[harmonic transition-state theory on optB88-vdW//rev-vdW-DF2] the reaction SiClF3* → SiF3* + Cl* on Si-terminated HfSi(210) (axes b < c < a) (remark: the same calculation in rev-vdW-DF2 missed its lab check on barriers): log₁₀ of the forward rate constant kf (s⁻¹) at 200 °C = 10.2, log₁₀ of the forward rate constant kf (s⁻¹) at 300 °C = 10.5, log₁₀ of the forward rate constant kf (s⁻¹) at 400 °C = 10.8, log10 of the backward rate constant in site⁻¹ s⁻¹ at 300 °C and unit coverages = -2.3, log10 of the probability of reaction per surface impingement from the gas at 300 °C = -1.2
[RPBE//r²SCAN+rVV10] hexagonal La2O3(0001) with 1.7 HF nm⁻² adsorbed on the initially clean surface, reaction HF(g) → HF(surface, split or whole), 1.20 nm² slab cell (remark: not checked against measurements; a rebuilt layer, which a real surface needn't reach): mean ΔE_rxn from zero up to this coverage = -1.32 eV, average reaction energy from 0.8 per nm² to this coverage = -1.42 eV
[r²SCAN+rVV10] β-Si3N4(0001) with surface densities of 6.0 nm⁻² for NH2 and 6.0 nm⁻² for NH, band of the antisymmetric N-H stretch of NH2 bonded to Hf (the higher in wavenumber of 2 such; one mode per cell) at the reacting site before the step N-HfCl(NH2)2* + NH3 → N-Hf(NH2)3* + HCl (earlier: HfCl4 binds at N-H and loses Cl as HCl, then NH3 replaces the grafted group's Cl with NH2, releasing HCl (twice)), 1.5 nm² per periodic cell (remark: not checked against measurements): infrared intensity I⊥ (per cell, field perpendicular to the surface plane) = 0.5 km/mol
[HSE06 on r²SCAN geometries] amorphous In-Ga-Zn oxide (In:Ga:Zn = 3:1:1), O atom (bonded to 2 In and 2 Zn; to 3 In and 1 Zn without the defect; 3.79 Å from the defect) at an O vacancy (charge +2; the missing O was bonded to 3 In; nearest metals In at 2.4 Å, In at 2.5 Å, In at 3.0 Å, Zn at 3.1 Å and In at 3.2 Å) (remark: such values missed their lab check; a learned potential made the glass): C_Q(¹⁷O) = 2.03 MHz